Calculated properties

the PtNi3 (001) surface in C2/c (3.7 Å thick film) was studied in MEAM (force field), where its surface energy equals 1.92 J/m^2.
the ScGaN2 (11-20) surface in P3m1 (8.4 Å thick film) was studied in PBE (remark: doubtful: it includes the strain energy of another functional's geometry), where its surface energy equals 1.40 J/m^2.
Within PBE, the PdNiSi2 (010) surface in Pmn21 (5.4 Å thick film) is found to have a surface energy of 1.73 J/m^2.
Within PBE, the epsilon-Ti2N (100) surface (9.8 Å thick film) (remark: doubtful: it includes the strain energy of another functional's geometry) is found to have a surface energy of 2.74 J/m^2.
Within MACE-MPA-0 (machine-learned potential), the (001) surface of CoAl2 in P2/m (6.3 Å film) is found to have a surface energy of 1.65 J/m^2.
Within SevenNet-0 (machine-learned potential), the Zn5S3Te2 (100) surface in C2 (13.4 Å thick film) is found to have a surface energy of 0.51 J/m^2.
the cubic GaN (110) surface (11.1 Å thick film) was studied in r2SCAN+SOC (remark: doubtful: it includes the strain energy of another functional's geometry), where its surface energy equals 2.02 J/m^2.
Within PBEsol, the rhombohedral LiNbO3 (11-20) surface in R3c (10.4 Å thick film) (remark: doubtful: it includes the strain energy of another functional's geometry) is found to have a surface energy of 1.12 J/m^2.
Within PBE, the In2GaAs2Sb (010) surface in Imm2 (13.1 Å thick film) is found to have a surface energy of 0.47 J/m^2.
The (100) surface of orthorhombic NiGe in Pnma (5.3 Å film) was studied in PET-OMat-S (machine-learned potential), where its surface energy equals 1.52 J/m^2.
The (100) surface of HfTi3 in Imm2 (6.0 Å film) was studied in PET-OMat-S (machine-learned potential), where its surface energy equals 1.78 J/m^2.
the C40 TaGe2 (0001) surface (9.0 Å thick film) was studied in PBEsol, where its surface energy equals 2.06 J/m^2.
Within vdW-DF-cx, the (010) surface of HfTiO4 in P21212 (5.1 Å film) (remark: doubtful: it includes the strain energy of another functional's geometry) is found to have a surface energy of 1.43 J/m^2.
Within PBEsol, the (11-20) surface of TaNbC2 in R-3m (4.7 Å film) is found to have a surface energy of 3.64 J/m^2.
Within PBEsol, the TaWO4 (100) surface in Cmmm (7.0 Å thick film) is found to have a surface energy of 1.50 J/m^2.
The (001) surface of alpha-cristobalite SiO2 in P43212 (7.0 Å film) was studied in Vashishta (force field), where its surface energy equals 0.32 J/m^2. As measured, SiO2 (phase not stated) has a mean surface energy of 0.287 J/m² (surface free energy in vacuo).
Within PET-OMAD-S (machine-learned potential), the (001) surface of zabuyelite (Li2CO3) in C2/c (5.8 Å film) is found to have a surface energy of 0.20 J/m^2.
the Ti2O3 (0001) surface in R-3c (9.2 Å thick film) was studied in PBE (remark: doubtful: it includes the strain energy of another functional's geometry), where its surface energy equals 1.63 J/m^2.
the K2NiF4-type Ba2SnO4 (001) surface (13.3 Å thick film) was studied in rigid-ion Morse (force field), where its surface energy equals 0.62 J/m^2.
The (10-10) surface of YF3 in P-3m1 (17.0 Å film) was studied in PET-OMAD-S (machine-learned potential), where its surface energy equals 0.40 J/m^2.
Within PET-MAD-S 1.6+D3(BJ) (machine-learned potential), the Ba2S3 (110) surface in I41md (6.5 Å thick film) is found to have a surface energy of 0.66 J/m^2.
Within PBEsol, the CoCuAl3 (11-20) surface in P3m1 (6.1 Å thick film) is found to have a surface energy of 1.79 J/m^2.
the IrCuAl2 (110) surface in Cmme (4.3 Å thick film) was studied in PBE+rVV10L (remark: doubtful: it includes the strain energy of another functional's geometry), where its surface energy equals 1.83 J/m^2.
the MgCd3Se2Te2 (11-20) surface in P3m1 (11.3 Å thick film) was studied in PBE, where its surface energy equals 0.19 J/m^2.
the Ag3O4 (010) surface in P21/c (13.8 Å thick film) was studied in r2SCAN+D3(BJ) (remark: doubtful: it includes the strain energy of another functional's geometry), where its surface energy equals 1.31 J/m^2.
Within r²SCAN, the (001) face of lautite (CuAsS) (8.2 Å thick film) (remark: doubtful: it includes the strain energy of another functional's geometry) is found to have a surface energy of 1.06 J/m^2.
Within BLYP, the LiNiOS (11-20) surface in P3m1 (4.5 Å thick film) is found to have a surface energy of 0.56 J/m^2.
Within MS2, the t-Te (0001) surface (5.9 Å thick film) (remark: doubtful: it includes the strain energy of another functional's geometry) is found to have a surface energy of 0.26 J/m^2.
the Ga5AlN6 (10-10) surface in P31m (9.6 Å thick film) was studied in PBE, where its surface energy equals 1.65 J/m^2.
the C54 TiSi2 (001) surface in Fddd (10.7 Å thick film) was studied in PBE, where its surface energy equals 1.90 J/m^2.
Within PET-MAD-S 1.6 (machine-learned potential), the AuGe2 (311) surface in Fm-3m (9.3 Å thick film) is found to have a surface energy of 0.74 J/m^2.
Within PBEsol, the (001) surface of PtCuAl2 in P21 (9.6 Å film) is found to have a surface energy of 1.38 J/m^2.